Calculated properties

compound & symmetry & case & theory & remark & result \\
\hline
Ni5GeSn & P4/mmm & - & PET-OMat-S (machine-learned potential) & - & formation energy -0.17 eV atom⁻¹ \\
Ag2CuAl3 & P3m1 & - & PET-MAD-S 1.6 (machine-learned potential) & - & C44 28.79 GPa; ν_H 0.347; longitudinal wave speed c_L in a polycrystal 4.622 km s⁻¹; v_t (polycrystal) 2.238 km s⁻¹; elastic Debye temperature θ_D 300.1 K \\
Na2InAlSeS3 & #1 & - & PET-OMat-S (machine-learned potential) & - & volume 26.2 Å^3/atom \\
Ti2AuNiAl2 & #187 & - & OFR2 & - & formation energy -0.49 eV atom⁻¹ \\
MgPb2SSe2 & #36 & - & BLYP & doubtful: it relaxed to a cell whose proportions differ from the given one's by over 8% & electron effective mass 0.45 m_e \\
LiInSeS & I212121 & - & rev-vdW-DF2 & - & formation energy -0.96 eV atom⁻¹ \\
Hf4N & #221 & - & r2SCAN & - & theoretical band gap 0.00 eV \\
AuB & #139 & - & BLYP & - & volume 15.5 Å^3/atom \\
Ca2Pd2Sn & #71 & - & r2SCAN & - & electron-phonon coupling parameter 0.313; electron mean free path (EMFP) at 300 K 10.05 nm \\
B5P3AsSb & #160 & - & HSE06 & - & theoretical band gap 0.79 eV \\
Ca2MoSeO8 & #82 & - & PBEsol & - & bulk modulus K 86 GPa \\
HfIrCu & Cmcm & -0.75% biaxial strain in the (010) plane & PET-MAD-S 1.6 (machine-learned potential) & without LO-TO splitting & highest optical phonon frequency at Γ 242 cm-1 \\
TiNiSi & #129 & - & r2SCAN & - & basal-plane resistivity due to electron-phonon scattering at 300 K 32.12 micro-ohm cm; phonon-limited resistivity along the c axis at 300 K 38.58 micro-ohm cm; electron-phonon coupling parameter 0.168; electron mean free path (EMFP) at 300 K 8.840 nm \\
SrHgSi & #194 & - & SCAN & - & formation energy -0.54 eV atom⁻¹ \\
TaTiCN & Pmn21 & - & MACE-MPA-0 (machine-learned potential) & - & frequency of the lowest Γ-point optical mode (negative values denote imaginary frequencies) 119.1 cm-1 \\
RbCaBr3 (rubidium calcium tribromide) & #221 & - & PET-MAD-S 1.6 (machine-learned potential) & without LO-TO splitting & highest optical phonon frequency at Γ 215 cm-1 \\
LaPdCu2 & #160 & - & r2SCAN+rVV10 & - & density of electronic states g(E) within roughly 0.2 eV on either side of the Fermi level 0.474 states/eV per atom; average band velocity magnitude at E_F 4.444 10⁵ m/s \\
ordered TiSi0.5Ge0.5 & #65 & - & PBEsol & without LO-TO splitting & highest optical phonon frequency at Γ 363 cm-1 \\
ordered AlAs0.6P0.4 & #160 & - & PBEsol & without LO-TO splitting & highest optical phonon frequency at Γ 449 cm-1 \\
HfTa2Pt2S10 & #12 & +0.75% (100) biaxial strain & r2SCAN+D3(BJ) & - & density of electronic states g(E) within roughly 0.4 eV on either side of the Fermi level 0.301 states/eV per atom; elastic strain energy 0.982 meV atom⁻¹; mean biaxial stress (tension positive) 0.986 GPa \\
AlB2PAs2 & Imm2 & - & r2SCAN50 & - & theoretical band gap 3.48 eV \\
Si3Ge2Sn & #156 & -2.4% uniaxial deformation along [0001], cell otherwise fixed & LDA & - & theoretical band gap 0.00 eV \\
Zr4Ag & #139 & - & BLYP & - & volume 22.9 Å^3/atom \\
B2PSb & #160 & ε_[11-20] = +1%, uniaxial & M11-L & - & theoretical band gap 0.48 eV \\